According to HSE06, (B3P4H16)(BF4) [P1, no. 1] has a calculated E_g^dir of 7.04 eV.

At the Boltzmann equation in r2SCAN, with V's mass set to 24.3 level, Mg2VO3 [I4/mmm] (temperature: 300, mass of: V, mass: 24.3) (remark: without scattering by spins) shows a phonon thermal conductivity along the b axis at T = 300 K from r²SCAN Boltzmann transport calculations with the mass of one atomic species modified of 38.96 W m-1 K-1 and a c-axis lattice thermal conductivity at 300 K from the Boltzmann transport equation in r2SCAN with the atomic mass of one element altered of 24.82 W m-1 K-1.

According to r2SCAN, xenotime yttrium phosphate has a formation energy from the elements of -3.30 eV atom⁻¹.

According to r2SCAN+rVV10, a (114) slab of Be2SiTe4 [I-4, no. 82] (remark: may be polar) has a specific surface energy of 0.67 J/m2.

At the r2SCAN+rVV10 level, a (110) slab of KBeBAs2 [I-4m2, no. 119] shows a specific surface energy of 0.31 J/m2.

According to r2SCAN, beta-beryllium oxide has a density of 2.92 g/cm³ and an energy of cohesion of 6.28 eV atom⁻¹. In the lab, it shows a density of 2.69 g/cm³ (rutile, high-temperature form, above about 2050 C). In the lab, BeO (P63mc) shows a cohesive energy of 6.12 eV per atom (heats of formation).

At the HSEsol level, KSiH3 [Pnma] shows a calculated bandgap energy of 2.71 eV.

According to r2SCAN, a (02-21) slab of Sc3ON [R-3, no. 148] has a work function of 3.09 eV.

At the DD-r2SCANH with spin-orbit coupling level, Ag2GeS3 [Cmc21, no. 36] shows a DD-r²SCANH E_g(min. direct) − E_g(fundamental) of 0.16 eV.

According to r2SCAN, ScTi3Mo3 [R-3] has a root mean square Fermi velocity of 2.43 10⁵ m/s, a plasma frequency ω_p along a of 3.02 eV, a plasma frequency along the b axis of 3.02 eV and an intraband plasma frequency for c-axis polarisation of 2.84 eV.

At the r2SCAN level, a (10-14) slab of Zr3B4N [P-6m2, no. 187] shows a specific surface energy of 2.78 J/m2.

At the Boltzmann transport at a constant relaxation time (r2SCAN's bands fitted to HSE06's, with spin-orbit coupling) level, Sc2O2Se [I4/mmm, no. 139] (temperature: 600, bands: hse06, doping: 21) shows a Seebeck coefficient at 600 K and an electron concentration of 10²¹ cm⁻³ in the constant relaxation time approximation of -106 μV K⁻¹, an electron transport effective mass at 600 K and a carrier density of 10²¹ cm⁻³ of 1.63 mₑ, an n-type Fermi surface complexity factor N_v*K* (10²¹ cm⁻³, 600 K) of 1.3, a doping-optimized n-type power factor at 600 K for a 10 fs scattering time of 22.6 μW/(cm K²), a maximum n-type power factor along the best axis at 600 K (τ = 10 fs) of 33.8 μW/(cm K²) and a best-to-worst-axis S²σ ratio at 600 K, at the electron concentration that maximises the best-axis S²σ of 518.7.

At the r2SCANh level, ZnInPTe [R3m, no. 160] shows a calculated bandgap energy of 1.39 eV.

According to Boltzmann equation in PET-MAD, on a structure that the potential relaxed and DFT didn't, BaSr3OTe3 [P4/nmm, no. 129] (temperature: 300) has a mean lattice thermal conductivity κ_L at 300 K (BTE, machine learning potential) of 2.65 W m-1 K-1, a phonon thermal conductivity in the direction of highest conductivity at 300 K from Boltzmann transport calculations with an ML potential of 3.57 W m-1 K-1, a lowest directional lattice thermal conductivity at 300 K from the Boltzmann transport equation with a machine-learning interatomic potential of 0.83 W m-1 K-1, a lattice thermal conductivity anisotropy ratio κ_max/κ_min at 300 K (BTE, machine-learned potential) of 4.32, a mean lattice contribution to the thermal conductivity at 300 K with all elements monoisotopic (Boltzmann equation, machine-learnt potential) of 2.68 W m-1 K-1 and a mean frequency-normalised phonon linewidth at 300 K from MLIP-based Boltzmann transport of 2.58 %.

According to r2SCAN, CuNbMoTe4 [Pbcm, no. 57] (temperature: 300) has a phonon thermal conductivity along the c axis at 300 K from r2SCAN Boltzmann transport calculations of 10.22 W m-1 K-1.

According to r2SCAN, Co2Ni13 [P-1] has a bulk modulus B of 220 GPa.

According to r2SCAN+rVV10, Ga5Al3Se12 [R3m] has an elastic shear modulus of 23 GPa and an elastic modulus of 57 GPa.

According to r2SCAN, double perovskite strontium aluminum niobate has a density of 5.50 g/cm³, an energy relative to competing phases of -47 meV atom⁻¹ and an energy of cohesion of 6.36 eV atom⁻¹.

According to r2SCAN+U, WSi2O6 [C2/c, no. 15] has a r2SCAN+U BTE phonon MFP at 50% thermal conductivity accumulation at 300 K of 17.0 nm, a four-phonon scattering fraction for heat-carrying modes at 300 K from the Boltzmann transport equation with r2SCAN+U of 14.0 % and a ratio of polycrystalline (50 nm grains) to single-crystal lattice thermal conductivity at 300 K in r2SCAN+U of 68 %.

At the r2SCAN+rVV10 level, a (0001) slab of LiScP2S6 [P-31c, no. 163] shows an ionization potential (IP) of 7.03 eV.

At the r2SCAN level, CrMnSi4 [P2, no. 3] shows a density of 5.25 g/cm³ and an energy of cohesion of 4.42 eV atom⁻¹.

At the r2SCAN level, ScMgRhSn [F-43m, no. 216] shows an elastic shear modulus of 37 GPa and an elastic modulus of 100 GPa.

According to r2SCAN+U, Mg7NiO8 [P4/nmm, no. 129] has a density of 3.99 g/cm³ and an energy relative to competing phases of 5 meV atom⁻¹.

At the r2SCAN level, RaSiI [I-4, no. 82] shows a calculated E_g^dir of 1.21 eV.